Simulation summary

crystal; space group; case; functional; remark; result
amorphous multicomponent oxide with In, Ga and Zn cations in a mole ratio of 2:1:3; -; "O atom (of a hydroxyl; neighbours Zn at 2.00 Å (which has 4 O), Zn at 2.04 Å (4 O), In at 2.46 Å (6 O); H at 0.995 Å; 1.0 Å from the defect) at interstitial H (charge +1; as a hydroxyl; nearest metals Zn at 2.5 Å, Zn at 2.5 Å, Zn at 2.6 Å, In at 2.7 Å and In at 3.2 Å)"; r²SCAN with half a core hole; "such values missed their lab check; a learned potential made the glass; includes a lasting rearrangement of the glass"; "O K-edge absorption onset shift relative to the same atom without the defect 1.97 eV; defect-induced shift of the same atom's O K-edge absorption centroid 1.61 eV"
a Si dangling bond (backed by three C) near the interface of SiO2 on the polar faces of 4H-SiC; -; 0.8 Å into the 4H-SiC from interface 1, the Si face, (0001), of 4H-SiC against SiO2, total charge 0, reaction: Si-H + H′2 → Si-H′ + HH′; RPBE; "one path at one site in one model; an end point may not be fully relaxed; the same calculation in HSE06 missed its lab check"; E(TS) w.r.t. isolated passivated site (q = 0) + gas-phase H2 2.93 eV
bare Ir(111); -; "Cl atom (bonded to W; Cl-W 2.31 Å) of intact adsorbed WCl6, coverage 0.98 per nm²"; PBEsol ΔSCF on r²SCAN+rVV10 geometries; "its lab check passed, but had no case like this; at best metastable, as a reacted form is lower"; Cl 2p3/2 core-level binding energy (CLBE, Fermi-level reference, aligned to one measured peak) 197.97 eV
bare amorphous-InGaZnO4 surface; -; band of the symmetric C-H stretch of CH3 bonded to Al (one mode per cell) at the reacting site after the step AlMe2* → AlMe* + Me* (earlier: AlMe3 monomer dissociates at its bond to Me), 1.2 nm² cell; r²SCAN+rVV10; "such values missed their lab check in r2SCAN+rVV10; one small patch, and a learned potential made the glass; the product may have lower forms"; "harm. freq. 2994 cm⁻¹; anharmonic frequency (Morse estimate) 2866 cm⁻¹; harmonic frequency ω of the deuterated analog (D for H) 2151 cm⁻¹"
β-Si3N4(0001) (NH2: 6.0 nm⁻², NH: 6.0 nm⁻²); -; etch step (*N)2(*NH)SiH + HCl(g) → (*N)2(*NH)SiCl + H2(g) (HCl replacing H), 1.50 nm² cell; rev-vdW-DF2//r²SCAN+rVV10; "r2SCAN+rVV10 missed its lab check on barriers; a higher saddle may lie on the way"; "transition-state energy minus the sum of the isolated reactant energies 0.80 eV; reverse barrier height measured from the adsorbed product state 1.86 eV"
reaction Ni(iPr-amd)2* → Ni(iPr-amd)* + iPr-amd* on Al/Ni-terminated NiAl(110) precovered with 12.2 Al per nm²; -; 1.64 nm² cell, iPr-amd: N,N'-diisopropylacetamidinate; optB88-vdW//rev-vdW-DF2; "the same calculation in rev-vdW-DF2 missed its lab check on clean surfaces' barriers; the saddle has no imaginary mode on a rigid slab; the surface itself rearranges; the clean surface was searched harder than the layer; it binds differently on the clean surface"; change in transition-state energy from the clean surface, with both energies relative to the gas -1.48 eV
GaN(0001) (0.75 ML NH2 + 0.25 ML NH3, occupying all Ga top sites); -; etch step *Ga + *NH2 + HCl(g) + H2O(g) → *Ga-Cl + H2O(g) + NH3(g) (HCl turning NH2 into NH3, with H2O as the proton's relay), 1.05 nm² cell; r²SCAN+rVV10; the polar slab has an unscreened field; "ΔZPE for co-adsorbing both reactant molecules prior to reaction 0.14 eV; ZPVE correction to ΔE_rxn (separated products relative to separated reactants) 0.08 eV"
hydroxylated (-111) surface of monoclinic HfO2 with 2.3 terminal OH/nm² and 2.3 bridging OH/nm²; -; "band of the twist of CH2 bonded to C and Si (mixed with the rock of CH3 bonded to C; the lower in wavenumber of 2 such; one mode per cell) at the reacting site after the step O-H* + Si(nPr)Cl3 → O-Si(nPr)Cl2* + HCl, 1.3 nm² cell"; rev-vdW-DF2; "not checked against measurements; the product may have lower forms"; out-of-plane IR intensity per cell 0.1 km/mol
gas-phase dissociative ionization e⁻ + MgPhCl → MgCl + Ph⁺ + 2 e⁻; -; -; B2GP-PLYP-D3(BJ)//ωB97X-D3(BJ); not checked against measurements; reaction threshold energy from thermochemistry at 0 K 11.27 eV
alpha-Al2O3; -; defect pair of a nitrogen substitutional on oxygen and a fluorine substitutional on oxygen (N_O–F_O), charge +1, spin 1/2, about C1 symmetry, nucleus: Al with 5 O at 1.82 to 2.03 Å and 1 N at 2.10 Å, 2.1 Å from the atom with the most spin; PBEsol on HSE06 geometries; -; "aluminum-27 nuclear quadrupole coupling eQV_zz/h 3.33 MHz; local spin population from Voronoi analysis 0.018 electrons"
monoclinic ZrO2; -; defect pair of an yttrium substitutional on zirconium and a chlorine substitutional on oxygen (Y_Zr–Cl_O), charge -1, spin 1/2, on the O site with 3 Zr at a mean 2.09 Å, about C1 symmetry, nucleus: O with 4 Zr at 2.12 to 2.34 Å, 2.12 Å from the atom with the most spin; r²SCAN on HSE06 geometries; -; "¹⁷O CQ 0.17 MHz; local spin population from Voronoi analysis 0.066 electrons"
beta-Ga2O3; -; lithium substitutional on gallium (Li_Ga), charge 0, spin 1, on the Ga site with 4 O at a mean 1.84 Å, about C1 symmetry, nucleus: O with 3 Ga at 1.85 to 2.00 Å, 4.93 Å from the atom with the most spin; HSE06; -; "¹⁷O HFC principal value Aii (lowest in magnitude) -4.39 MHz; ¹⁷O HFC principal value Aii (second largest in magnitude) -4.43 MHz; oxygen-17 hyperfine interaction tensor eigenvalue farthest from zero -37.1 MHz; core-polarization contribution to the ¹⁷O isotropic hyperfine coupling constant 9.20 MHz"
Si(100)-(2×1):H,OH with one of each on every dimer and all OH along the same edge of the row; -; "Cl atom (bonded to Sn; Cl-Sn 2.33 Å; one of 3 alike) of intact adsorbed SnCl4, coverage 0.85 per nm²"; r²SCAN ΔSCF on r²SCAN+rVV10 geometries; "its lab check passed, but had no case like this; the surface is metastable, as it has a lower form; at best metastable, as a reacted form is lower; less sure, as electrons probably drifted into a level that the hole pulls down"; Cl 2p3/2 core-level binding energy (CLBE, from the surface's pre-adsorption vacuum level, aligned to one measured peak) 203.85 eV
In-Zn-O in the amorphous phase (In:Zn at. ratio 5:1); -; O atom (neighbours Zn at 1.94 Å (which has 4 O), In at 2.10 Å (6 O), In at 2.29 Å (5 O), In at 2.34 Å (5 O)), defect-free, quenched sample 7, rearranged to a lower form, 1 eV broadening, energy scale calibrated to ZnO's measured peak; r²SCAN with a full core hole; "not checked against measurements; a learned potential made the glass"; "cross section at the 1st of 3 maxima in the O K-edge NEXAFS spectrum 0.95 Mb; σ_peak (O K-edge, 2nd of 3 peaks) 0.73 Mb; O K-edge XAS peak height (absolute cross section, 3rd of 3 peaks) 0.67 Mb"
tungsten replacing one silicon atom 4.6 Å beneath the C54-phase TiSi2(131) surface terminated by silicon and titanium; -; axes a < b < c; BEEF-vdW on rescaled rev-vdW-DF2 geometries; the same calculation in rev-vdW-DF2 missed its lab check on pure metals; substitution energy E_sub (W on the Si site, elemental solid reference states) 2.03 eV
4H-SiC; P63mc; defect pair of the fluorine interstitial and a boron substitutional on carbon (F_i–B_C), 4H polytype, charge +1, Cs symmetry, local vibrational mode: the highest of 2, mainly a stretch of F-B; RPBE at r²SCAN's lattice; may lie within the host's longitudinal optical band; harm. freq. 987 cm⁻¹
gaseous PbBr3; -; name: lead tribromide; binary-encounter-Bethe (BEB) theory on G0W0 levels//ωB97X-D3(BJ); "not checked against measurements; too low, as an outer core shell is left out"; "kiz (Maxwellian, Te = 2 eV) 6.5e-16 m³/s; kiz (Maxwellian, Te = 3 eV) 5.3e-15 m³/s; kiz (Maxwellian, Te = 5 eV) 3.2e-14 m³/s; kiz (Maxwellian, Te = 10 eV) 1.5e-13 m³/s"
reaction SiH2I2* → SiH2I* + I* on Si-terminated NbSi2(10-12) precovered with 7.8 CH3 per nm²; -; 1.53 nm² cell; rev-vdW-DF2; "this method missed its lab check on clean surfaces' barriers; the surface itself rearranges; an adsorbed state may be short-lived; it may split as it lands; the saddle has no imaginary mode on a rigid slab; the layer rearranges into a higher form than its reference, and a lower one may exist; may include a further rebuilding of the surface; an earlier saddle may be higher"; activation energy from the adsorbed reactant 0.86 eV
gaseous Ru(CO)2(CNMe); -; name: dicarbonyl(methyl isocyanide)ruthenium; binary-encounter-Bethe (BEB) theory on G0W0 levels//ωB97X-D3(BJ); not checked against measurements; "total electron-impact ionization cross section at 8 eV 0.551 Å²; total electron-impact ionization cross section at 10 eV 1.85 Å²; total electron-impact ionization cross section at 12 eV 3.10 Å²; total electron-impact ionization cross section at 15 eV 5.01 Å²; total electron-impact ionization cross section at 20 eV 9.05 Å²; total electron-impact ionization cross section at 30 eV 14.9 Å²"
initially bare Ag(111), after adsorbing 6.9 N per nm²; -; 0.86 nm² cell; r²SCAN+rVV10; "a rebuilt layer, which a real surface needn't reach; from a provisional projection"; "pre-modification mean ICOHP of the Ag-Ag back bonds that survive, at surface Ag that becomes bonded to 1 added N -0.60 eV; ICOHP_avg,after of retained Ag–Ag back bonds for surface Ag coordinated by 1 added N -0.54 eV"
SiO2 on Si0.75Ge0.25(001) pseudomorphic to Si; -; "O atom (bonded to 2 Si at 1.57 to 1.75 Å with an angle of 136°; 2.3 Å from the defect's centre; 3.1 Å into the amorphous SiO2 from the interface) at interstitial H (charge -1; 4.5 Å into the amorphous SiO2 from the interface) in a stack"; r²SCAN ΔSCF on HSE06 geometries; "atoms' shifts narrowly missed their lab check; one small model of the interface; the alloy is an ordered stand-in"; O 1s core-level shift relative to the same atom in the defect-free structure -2.68 eV
InAl3As4; P-43m; nickel substitutional on aluminum (Ni_Al), an ordered alloy; r²SCAN with HSE06 band edges; "not converged with the cell's size; less sure for a partly filled d or f shell; a charge may not be stable; this method missed its lab check"; "E(1+/0) - E_VBM 0.01 eV; E_CBM - E(1+/0) 2.14 eV"
the reactant complex of the gas-phase ligand exchange RhHCl2 + BH3 → RhH2Cl + BH2Cl; -; triplet; r²SCAN-D4//ωB97X-D3(BJ); not checked against measurements; ΔH_298 with respect to the isolated reactants -106.5 kJ mol⁻¹
bond cleavage in adsorbed SiClI yielding SiI* + Cl* on the Mo/Si termination of tetragonal MoSi2(110); -; -; harmonic transition-state theory on optB88-vdW//rev-vdW-DF2; the same calculation in rev-vdW-DF2 missed its lab check on barriers; "log10 of the forward rate constant in s⁻¹ at 200 °C 8.1; log10 of the forward rate constant in s⁻¹ at 300 °C 8.9; log10 of the forward rate constant in s⁻¹ at 400 °C 9.4; log10 of the reverse rate coefficient in s⁻¹ per surface site at 300 °C, for unit coverages of the reacting species 7.3"